First-principles data

| Crystal | Symmetry | Method | Result |
|---|---|---|---|
| layered monoclinic germanium disulfide | - | the study of doping limits (r2SCAN+rVV10, against HSE06's band edges) | depth of the n-type pinning level below the bottom of the conduction band 0.01 eV; p-type doping limit above the VBM 0.22 eV; max(n-type doping limit below CBM, p-type doping limit above VBM) 0.22 eV |
| Hg₆O₇Si₂ | C2/m, No. 12 | the study of doping limits (r2SCAN+rVV10, against HSE06's band edges) | depth of the n-type pinning level below the bottom of the conduction band 0.06 eV |
| silver chromate | Fddd, No. 70 | the study of doping limits (r2SCAN, against HSE06's band edges) | depth of the n-type pinning level below the bottom of the conduction band 0.04 eV |
| PbIn2O5 | Cmcm | the study of doping limits (r2SCAN, against HSE06's band edges) | depth of the n-type pinning level below the bottom of the conduction band -0.74 eV; p-type doping limit above the VBM 1.66 eV |
| magnesium sesquicarbide | C2/m, No. 12 | the study of doping limits (r2SCAN, against HSE06's band edges) | depth of the n-type pinning level below the bottom of the conduction band 0.11 eV; p-type doping limit above the VBM 0.32 eV; max(n-type doping limit below CBM, p-type doping limit above VBM) 0.32 eV |
| CuO₆ScSi₂ | C2/c, No. 15 | the study of doping limits (r2SCAN, against HSE06's band edges) | depth of the n-type pinning level below the bottom of the conduction band 3.52 eV |
| SrTe₂Tl₂ | P4/nmm, No. 129 | the study of doping limits (r2SCAN, against HSE06's band edges) | depth of the n-type pinning level below the bottom of the conduction band 0.13 eV; p-type doping limit above the VBM -0.22 eV |
| tellurium trioxide | Fd-3m, No. 227 | the study of doping limits (r2SCAN+rVV10, against HSE06's band edges) | depth of the n-type pinning level below the bottom of the conduction band -2.89 eV |
| Hg₂Mg₃Se₅ | I-4m2, No. 119 | the study of doping limits (r2SCAN+rVV10, against HSE06's band edges) | depth of the n-type pinning level below the bottom of the conduction band -0.22 eV; p-type doping limit above the VBM 0.15 eV; max(n-type doping limit below CBM, p-type doping limit above VBM) 0.15 eV |
| Mg₁₀Sb₂Te₇ | R-3m, No. 166 | the study of doping limits (r2SCAN+rVV10, against HSE06's band edges) | depth of the n-type pinning level below the bottom of the conduction band 0.01 eV |
| K₇NaO₁₂Sn₈ | R32, No. 155 | the study of doping limits (r2SCAN, against HSE06's band edges) | depth of the n-type pinning level below the bottom of the conduction band 0.67 eV |
| AlC₂₉NSi₂₉ | Cm, No. 8 | the study of doping limits (r2SCAN, against HSE06's band edges) | depth of the n-type pinning level below the bottom of the conduction band 0.49 eV; p-type doping limit above the VBM 0.49 eV; lesser of the p-type doping limit above EV and the n-type doping limit below EC 0.49 eV |
| Mg₅(HAsO₄)₂(AsO₄)₂·10H₂O | P-1, No. 2 | the study of doping limits (r2SCAN, against HSE06's band edges) | depth of the n-type pinning level below the bottom of the conduction band 2.22 eV |
| AgGaMg₂S₄ | I-42m, No. 121 | the study of doping limits (r2SCAN, against HSE06's band edges) | depth of the n-type pinning level below the bottom of the conduction band 0.85 eV; p-type doping limit above the VBM 0.83 eV; max(n-type doping limit below CBM, p-type doping limit above VBM) 0.85 eV |
| Cs₃Se₄V | Pnma, No. 62 | the study of doping limits (r2SCAN+rVV10, against HSE06's band edges) | depth of the n-type pinning level below the bottom of the conduction band -0.80 eV |
| Bi₂CaO₄ | C2/c, No. 15 | the study of doping limits (r2SCAN, against HSE06's band edges) | depth of the n-type pinning level below the bottom of the conduction band 0.77 eV; p-type doping limit above the VBM 1.42 eV |
| AsIn₂Sb | I-42d, No. 122 | the study of doping limits (r2SCAN+rVV10, against HSE06's band edges) | depth of the n-type pinning level below the bottom of the conduction band -0.99 eV |
| O₁₀Sn₄Ti | P-1, No. 2 | the study of doping limits (r2SCAN, against HSE06's band edges) | depth of the n-type pinning level below the bottom of the conduction band -0.74 eV |
| AsBiBrIMg | R3m, No. 160 | the study of doping limits (r2SCAN+rVV10, against HSE06's band edges) | depth of the n-type pinning level below the bottom of the conduction band 0.50 eV |
| BeTe₄Zn₃ | P-43m, No. 215 | the study of doping limits (r2SCAN+rVV10, against HSE06's band edges) | depth of the n-type pinning level below the bottom of the conduction band 1.06 eV; p-type doping limit above the VBM -0.69 eV |
| Cu₂MgSe₃SiTe | Cm, No. 8 | the study of doping limits (r2SCAN, against HSE06's band edges) | depth of the n-type pinning level below the bottom of the conduction band 1.21 eV; p-type doping limit above the VBM -0.15 eV |
| Ge₄O₉Sn | C2, No. 5 | the study of doping limits (r2SCAN, against HSE06's band edges) | depth of the n-type pinning level below the bottom of the conduction band 1.69 eV |
| CaSnTe₂ | P4/nmm, No. 129 | the study of doping limits (r2SCAN+rVV10, against HSE06's band edges) | depth of the n-type pinning level below the bottom of the conduction band 0.53 eV; p-type doping limit above the VBM -0.54 eV |
| HfO₈Zr₃ | P1, No. 1 | the study of doping limits (r2SCAN, against HSE06's band edges) | depth of the n-type pinning level below the bottom of the conduction band 0.03 eV; p-type doping limit above the VBM 1.03 eV |
| thallium(I) arsenate | P6₃, No. 173 | the study of doping limits (r2SCAN, against HSE06's band edges) | depth of the n-type pinning level below the bottom of the conduction band 0.22 eV |
| Cs3TiS3 | P-1 | the study of doping limits (r2SCAN, against HSE06's band edges) | depth of the n-type pinning level below the bottom of the conduction band 0.14 eV; p-type doping limit above the VBM -1.03 eV |
| Bi₂MgO₅ | Pbca, No. 61 | the study of doping limits (r2SCAN, against HSE06's band edges) | depth of the n-type pinning level below the bottom of the conduction band -0.43 eV; p-type doping limit above the VBM 0.64 eV |
| monoclinic yttrium niobate | - | the study of doping limits (r2SCAN, against HSE06's band edges) | depth of the n-type pinning level below the bottom of the conduction band 0.43 eV; p-type doping limit above the VBM 1.25 eV |
| GeSi7 | R-3m | the study of doping limits (r2SCAN+rVV10, against HSE06's band edges) | depth of the n-type pinning level below the bottom of the conduction band -1.13 eV; p-type doping limit above the VBM -1.42 eV |
| Ag₂Ba₂O₂Se₂Zn | Cmce, No. 64 | the study of doping limits (r2SCAN, against HSE06's band edges) | depth of the n-type pinning level below the bottom of the conduction band 0.83 eV; p-type doping limit above the VBM 0.13 eV |
| BeCd₃Te₄ | P-43m, No. 215 | the study of doping limits (r2SCAN+rVV10, against HSE06's band edges) | depth of the n-type pinning level below the bottom of the conduction band 0.39 eV; p-type doping limit above the VBM -0.40 eV |
| O₄Sc₂Zn spinel | - | the study of doping limits (r2SCAN, against HSE06's band edges) | depth of the n-type pinning level below the bottom of the conduction band 1.11 eV; p-type doping limit above the VBM 1.86 eV |